crystal & space group & system & theory & surface energy per unit area [J m⁻²] \\
\hline
Y$_2$CoF$_8$(001) & C2/m & a half-occupied layer of Co termination above F & r2SCAN+U & 0.64 \\